Calculated properties

Formula	Space group	Functional	Result
MgRhCuZn	Pmmm, no. 47	HSE06 hybrid DFT	DOS near E_F (about ±0.2 eV) 0.210 states/eV per atom; mean Fermi speed 8.975 10⁵ m/s
Ir7Co	I4/mmm, no. 139	MACE-MPA-0 (machine-learned potential)	volume per atom 14 Å³/atom